At the r²SCAN level, Al2 Ca1 O6 Si1 in No. 14 shows a r²SCAN energy gap without spin-orbit interaction of 5.24 eV.
At the r²SCAN level, Cl6 Li2 Mg1 Sr1 in No. 146 shows an effective mass of electrons of 0.43 m_0.
At the r²SCAN level, Cl2 Cu1 F2 Rb2 in No. 71 shows a magnetic moment of 0.00 μ_B/atom.
According to r²SCAN+rVV10, Cl1 Cs6 F3 H2 in No. 12 has a n(Cs 5p) per atom summed over filled states of 5.9, an occupied Cs 5p band centre relative to the VBM of -7.97 eV, a n(H 1s) per atom summed over filled states of 1.6, an occupied H 1s band centre relative to the VBM of -0.09 eV, a n(Cl 3p) per atom summed over filled states of 5.8 and an occupied Cl 3p band centre relative to the VBM of -2.49 eV.
According to r²SCAN+rVV10, Sr2MgRh in R3m (remark: metallic, and in good metals electrons carry most of the heat) has a K/μ of 2.99, a v_l of 2.96 km/s, a shear wave velocity of 1.43 km/s, an average sound velocity of 1.60 km/s, a Debye temperature of 147 K and a κ_ph,min of 0.31 W m⁻¹ K⁻¹.
According to r²SCAN+rVV10 shifted to the HSE06 gap, C15H9BrCrO3 in No. 2 has a n(589 nm) at 37° from the a axis of 1.84, a refractive index n at 42° from [010] (λ = 589 nm) of 2.01 and a refractive index n at 51° from [010] (λ = 589 nm) of 2.09.
According to r²SCAN, Co4 Ga1 Nb1 in No. 216 has an interband imaginary permittivity ε″ at 0.5 eV of 77, an interband imaginary permittivity ε″ at 0.75 eV of 79, an interband imaginary permittivity ε″ at 1 eV of 74, an interband imaginary permittivity ε″ at 1.25 eV of 46, an interband imaginary permittivity ε″ at 1.5 eV of 37 and an interband imaginary permittivity ε″ at 2 eV of 23.
At the r²SCAN level, Au1 Pt1 Ti1 in No. 129 shows a n(Ti 3d) per atom summed over filled states of 2.8, a centroid of the occupied Ti 3d PDOS (E_F = 0) of -2.56 eV, a n(Pt 5d) per atom summed over filled states of 8.9, a centroid of the occupied Pt 5d PDOS (E_F = 0) of -3.68 eV, a n(Au 5d) per atom summed over filled states of 9.6 and a centroid of the occupied Au 5d PDOS (E_F = 0) of -5.04 eV.